DFT results

At the WC level, a Fe atom occupying a Ge lattice site (FeGe) in NaGaGeS4 [I-4] (1/4 substitution) shows a computed gap between filled and empty levels of 0.596 eV.
According to MACE-MPA-0 (machine-learned potential), Nb3Al2C(001) [P4132] (thickness t = 5.3 Å) has a surface energy of 2.3 J/m².
According to r2SCAN, Nb5Cu(101) [P4/mmm] (thickness t = 12.4 Å) has a mean distance to the nearest neighbour of 2.718 Å, a distance between the film's outermost nuclei of 11.10 Å and a shortest distance between two atoms of 2.591 Å.
At the PET-OMat-S (machine-learned potential) level, MgSc2In [Pmmm] (remark: without LO-TO splitting) shows a top optical phonon of 243 cm⁻¹.
According to PBEsol, Cs2K2CdAsP [R3m] has a longitudinal speed of sound in a polycrystal of 2.677 km/s, a transverse speed of sound in a polycrystal of 1.388 km/s and an elastic Debye temperature of 134.4 K.
According to LDA, BaIrAl2In2 [Pmc21] has a density of states within about 0.4 eV of the Fermi level of 0.319 states/eV per atom.
At the r2SCAN level, a Li atom occupying a Na lattice site (LiNa) in NaBe4As3 [P4/mmm] (1/8 substitution) shows a lattice constant a of 3.720 Å, a lattice constant c of 9.418 Å, a mean distance from the doped site to its 8 nearest neighbours of 3.279 Å and a change in volume per atom of -0.396 %.
According to PBEsol, anti-Ruddlesden-Popper Sr4Sb2O [I4/mmm] has a hole mass (harmonic mean over directions) of 0.260 m_e.